compound & space group & case & theory & energy of cleavage [J/m²] \\
\hline
tetradymite-type Bi2Se2Te & - & freestanding sheet, 1L & rev-vdW-DF2 & 0.4 \\
HfSSe & P3m1, no. 156 & freestanding sheet, layer count 2 & MACE-MPA-0+D3(BJ) (machine-learned potential) & 0.4 \\